Calculated properties

demicheleite-(Cl) (BiSCl) was studied in r²SCAN, where its high-frequency dielectric constant ε∞ equals 8.08.